DFT results

At the r²SCAN+D3(BJ)+SOC level, the (100) surface of HfTaN (space group P4/nmm) (8.2 Å film) shows a density of states within about 0.2 eV of the Fermi level of 0.624 states/eV per atom.
At the LDA level, the Va_Si[0] defect (5-fold site) in MgNiSi3 (space group I4mm) (25-atom cell, from the pure elements) (remark: doubtful: it includes the strain energy of another functional's geometry) shows a formation energy of 1.49 eV.
At the LDA level, the Va_Ca[0] defect in Ca2P3Rh7Sc (space group I-4m2) (26-atom cell) shows a density of states within about 0.4 eV of the Fermi level of 0.702 states/eV per atom.
According to PBEsol, the (100) surface of Cr2AlB2 (space group Cmmm) (4.4 Å film) has a surface energy of 3.70 J/m².
At the HSE06 level, the Va_O[0] defect in K2MoO2S2 (space group C2/c) (28-atom cell, from the pure elements) shows a formation energy of 4.30 eV.
According to PBEsol, a (1 1 0)-oriented Au2CuTi surface (space group P4/mmm) (8.4 Å film) has a density of states within about 0.2 eV of the Fermi level of 0.730 states/eV per atom, a spin polarisation near the Fermi level of 13.78 % and a largest spin moment on one atom of 0.719 μB.
At the HSE06 level, the Te_Sb defect (8-fold site) in CdRaSb2Sr (space group Cmc21) (1 in 12) shows a computed widest gap near the Fermi level of 0.856 eV and a computed gap between filled and empty levels of 0.000 eV.
According to r²SCAN, the In_Au defect in Au2CrPd9 (space group P4/mmm) (1 in 4) (remark: not the ground state) has a spin polarisation near the Fermi level of 19.90 % and a largest spin moment on one atom of 3.349 μB.
According to LDA, the P_S defect (4-fold site) in Pd3S8 (space group R-3) (1 in 24) (remark: doubtful: it includes the strain energy of another functional's geometry) has a substitution energy of -0.15 eV.
According to GW (G0W0 from r²SCAN), the O_F defect (site 3 of 5) in F10HPPb2 (space group P-1) (5% O) (remark: doubtful) has a computed widest gap near the Fermi level of 4.476 eV.
At the HSE06 level, PbSr5Te6 (space group P-31m) shows an energy of mixing from SrTe and PbTe in the P63/mmc structure of 4.796 meV/atom.
According to HSE06, Sr3CaGe2O8 (space group Amm2) has a density of 5.398 g/cm³, a mean distance to the nearest neighbour of 2.053 Å, a lattice constant a of 5.390 Å, a lattice constant b of 5.389 Å, a lattice constant c of 12.21 Å and a mean distance from Ca to its 9 nearest neighbours of 2.598 Å.
At the PBEsol level, the (100) surface of Rb2MgClBr3 (space group Immm) (7.5 Å film) shows a surface energy of 0.20 J/m².
At the r²SCAN+SOC level, MoSnW (space group I4/mmm) shows a density of states within about 0.4 eV of the Fermi level of 0.349 states/eV per atom.
At the r²SCAN level, As2Ga3Sb (space group P31m) shows a lattice constant a of 7.108 Å, a lattice constant c of 6.772 Å, a density of 5.389 g/cm³, a mean distance to the nearest neighbour of 2.483 Å and a shortest distance between two atoms of 2.424 Å.
According to PBEsol, the Hg_Ga defect in ordered In0.25Ga0.5Al0.25Sb (space group P-42m) (1 in 8) has a computed gap between filled and empty levels of 0.000 eV.
According to SevenNet-0 (machine-learned potential), Mg5Pd6Sn (space group P2/m) (remark: doubtful) has a volume of 16.5 Å³ per atom.
According to r²SCAN, Co4Ni5Rh2 (space group P1) has a formation energy of 0.00 eV per atom.
According to HSE06, the Pd_Ir defect (14-fold site) in B2Ir5Mg2Zn (space group P4/mbm) (1 in 20) (remark: doubtful: it includes the strain energy of another functional's geometry) has a substitution energy of -0.28 eV.
According to r²SCAN+rVV10, the Cl_C defect (site 1 of 2) in graphite (C) (space group P63/mmc) (1 in 48) (remark: doubtful: the cell's symmetry or starting geometry may have kept it from a lower structure) has a substitution energy of 10.05 eV.
At the PBEsol level, Cu4MgP2 (space group P42/mnm) shows an elastic constant C33 of 184.5 GPa, an elastic constant C44 of 53.34 GPa, a Poisson's ratio (Hill average) of 0.327, a longitudinal speed of sound in a polycrystal of 5.584 km/s, a transverse speed of sound in a polycrystal of 2.834 km/s and an elastic Debye temperature of 398.9 K.
At the r²SCAN level, a neutral V-on-Nb antisite in NbV2Ga2 (space group P4/mbm) (30-atom cell) shows a density of states within about 0.4 eV of the Fermi level of 0.574 states/eV per atom.
At the LDA level, Sn2Te3 (space group C2/m) shows a density of states within about 0.4 eV of the Fermi level of 0.514 states/eV per atom.
At the HSE06 level, a two-dimensional structure of AlLiP2S6 shows an ionization potential of 7.19 eV.